Q: What does DFT (LDA) give for the InGaSSe(100) surface (space group No. 10) (18.9 Å thick film) (remark: doubtful: it includes the strain energy of another functional's geometry)?
A: The surface energy σ is 0.6 J/m².

Experiment gives ZnGeP2 (I-42d) a band gap of 2.2 eV (chalcopyrite, 298 K).
Task: estimate the DFT-HSE06 result for chalcopyrite-type ZnGeP2.
Answer: calculated largest eigenvalue gap in the neighborhood of the Fermi level 1.879 eV and calculated HOMO-LUMO energy gap ΔE_HL 1.879 eV

Q: What does r2SCAN+rVV10 give for Sc4Se4TeS (space group No. 12)?
A: The heat of formation is -1.8 eV atom⁻¹.

Task: estimate the DFT-HSE06 result for the HfZr2C3(10-10) surface (space group No. 164) (14.2 Å thick film).
Answer: DOS near E_F (about ±0.2 eV) 0.271 states/eV per atom

Q: What does BEEF-vdW give for the Hf2NbGa(110) surface (space group No. 123) (12.1 Å thick film)?
A: The DOS near E_F (about ±0.2 eV) is 1.157 states/eV per atom.

Q: What does rMS-RPBEl give for a neutral Se vacancy (site 1 of 3) in Pt4S2Se3Te3 (space group Pm) (24-atom cell)?
A: The DOS near E_F (about ±0.4 eV) is 0.303 states/eV per atom.

Task: estimate the r2SCAN+SOC result for substitutional indium on the silicon site (In_Si) in Co2AlSi2 (space group No. 164) (1 out of 18) (remark: doubtful: it includes the strain energy of another functional's geometry).
Answer: energy of substitution 1.8 eV

Q: What does DFT-r2SCAN give for substitutional aluminum on the nickel site (Al_Ni) in CoNi2Sn4 (space group No. 166) (12.5% Al substitution)?
A: The a is 4.116 Å, the lattice constant c is 26.53 Å, the average of the 8 shortest interatomic distances from the doping site is 2.772 Å and the change in cell volume per atom is 2.176 %.

Task: estimate the DFT-HSE06 result for Ca2ZnNBi (space group No. 11).
Answer: heat of formation -0.7 eV atom⁻¹

Task: estimate the DFT-r2SCAN result for Zr5NbB5 (space group No. 12).
Answer: atomic volume 15 Å3/atom

Q: What does DFT-PBEsol give for a 2D form of HfZrS2Se2?
A: The ionization energy is 5.8 eV.

Q: What does vdW-DF-cx give for the CaMgLa2(110) surface (space group No. 99) (13.0 Å thick film)?
A: The work function φ is 3.0 eV.

Q: What does PET-OMAD-S+D3(BJ) (machine-learned potential) give for Ag substituting for Mg in Ba2MgAl2As4 (space group P-1) (1 in 4)?
A: The energy of substitution is 1.8 eV.

Q: What does r2SCAN+D3(BJ)-ATM+SOC give for the Sc4Ir2Rh(0001) surface (space group No. 166) (7.3 Å thick film)?
A: The calculated bandgap energy is 0.0 eV.

Q: What does SG4 give for SrPt3Ga2 (space group No. 191)?
A: The DOS near E_F (about ±0.4 eV) is 0.297 states/eV per atom.

Q: What does DFT-PBEsol give for neutral hafnium on the zirconium site (Hf_Zr) in Hf4ZrN4 (space group No. 87) (calculated in a cell of 36 atoms)?
A: The DOS near E_F (about ±0.4 eV) is 0.378 states/eV per atom.

Q: What does DFT-r2SCAN give for a neutral vacant magnesium site (Va_Mg) in MgZn3STe3 (space group No. 38) (calculated in a cell of 32 atoms) (remark: doubtful: the moment doesn't fit the electron count, so bands are partly filled on this k-mesh)?
A: The total magnetization of the cell is 1.891 μ_B and the max. atomic spin moment m_s is 0.249 μ_B.

Task: estimate the N12 result for YRh2Sn (space group No. 194) (remark: doubtful: it includes the strain energy of another functional's geometry).
Answer: heat of formation -0.8 eV atom⁻¹

Task: estimate the r2SCAN+D3(BJ) result for TaW4S8Se2 (space group No. 1).
Answer: a 3.234 Å, lattice constant b 6.472 Å and lattice constant c 14.11 Å

Task: estimate the rMS-RPBEl result for the VRu3(111) surface (space group No. 221) (10.8 Å thick film) (remark: doubtful: it includes the strain energy of another functional's geometry).
Answer: surface energy σ 2.4 J/m²

Q: What does DFT-HSE06 give for neutral interstitial tellurium (Te_i) in Ba2ZrS2Te2 (space group No. 139) (calculated in a cell of 35 atoms)?
A: The maximum host-atom displacement is 1.324 Å.

Task: estimate the DFT-PBEsol result for the CdHgSe2(010) surface (space group No. 8) (4.3 Å thick film).
Answer: surface energy σ 0.2 J/m²

Q: What does DFT-r2SCAN give for neutral palladium on the germanium site (Pd_Ge) in SrPdMnGe2 (space group No. 119) (calculated in a cell of 25 atoms)?
A: The DOS near E_F (about ±0.4 eV) is 0.442 states/eV per atom, the spin polarisation in the vicinity of the Fermi level is 10.26 %, the total magnetization of the cell is 18.51 μ_B and the max. atomic spin moment m_s is 4.047 μ_B.

Task: estimate the r2SCAN+SOC result for neutral titanium on the tantalum site (Ti_Ta) in Ti3TaWC5 (space group No. 160) (relative to the pure elements, supercell of 40 atoms).
Answer: formation enthalpy -0.7 eV

Q: What does DFT (LDA) give for the SnZrS3(010) surface (space group No. 62) (3.7 Å thick film)?
A: The ionization energy is 6.3 eV.

Task: estimate the SevenNet-l3i5 (machine-learned potential) result for V3Mo2Al (space group No. 123).
Answer: atomic volume 15 Å3/atom

Task: estimate the DFT-r2SCAN result for the InBi(11-20) surface (space group No. 187) (5.1 Å thick film).
Answer: average distance from each atom to its closest neighbor 3.259 Å, slab thickness d between the centres of the outermost atoms 3.753 Å and shortest interatomic distance 3.009 Å

Task: estimate the DFT-r2SCAN result for a neutral vacant chromium site (Va_Cr) in V2MoCr (space group No. 123) (calculated in a cell of 32 atoms).
Answer: mean outward displacement of first-shell atoms from the defect site -0.041 Å and maximum host-atom displacement 0.045 Å

Task: estimate the DFT-PBEsol result for a neutral As-on-In antisite (site 1 of 3) in In5As3Sb2 (space group C2/m) (30-atom cell, from the pure elements).
Answer: formation enthalpy 0.3 eV

Task: estimate the r2SCAN+SOC result for the CaScSe2(10-10) surface (space group No. 166) (4.5 Å thick film) (remark: doubtful: it includes the strain energy of another functional's geometry).
Answer: surface energy σ 0.8 J/m²

Task: estimate the HSE12s+SOC result for GaAl4PAs4 (space group No. 44).
Answer: calculated bandgap energy 2.0 eV

Q: What does rMS-RPBEl give for a (110)-oriented film of Pd2InAl (thickness ~9 Å, Zn replacing the outermost Al atoms) (remark: doubtful)?
A: The DOS near E_F (about ±0.2 eV) is 0.403 states/eV per atom.